We ran hybrid DFT (HSE06) on a substitutional Os impurity at the Hf site in monoclinic HfO2 (charge -3, spin 1/2, about C1 symmetry, nucleus: O with 2 Hf at 2.02 to 2.13 Å and 1 Os at 2.09 Å, 2.09 Å from the atom with the most spin) (remark: this charge is never the stable one) and found that its ¹⁷O A-tensor eigenvalue of smallest magnitude is 0.09 MHz, its principal component of A(¹⁷O) with the second-largest magnitude is 3.08 MHz, its ¹⁷O A-tensor eigenvalue of largest magnitude is 4.00 MHz and its core correction A1c to the ¹⁷O Fermi-contact hyperfine coupling is 0.32 MHz.